Computed values

Crystal & Space group & Case & Theory & Surface formation energy [J m-2] \\
\hline
orthorhombic Mg$_{5}$O$_{4}$Te & Cmcm & (041) surface & r2SCAN meta-GGA & 0.7 \\
tetragonal Ni$_{29}$Al$_{5}$P$_{5}$ & P4mm & (001) surface & r2SCAN meta-GGA & 1.6 \\
Ta10C9 & C2/m & (023) surface & r2SCAN meta-GGA & 3.0 \\
triclinic Sr$_{7}$Sn$_{23}$Sb$_{2}$O$_{32}$ & P1 & (210) surface & r2SCAN meta-GGA & 0.4 \\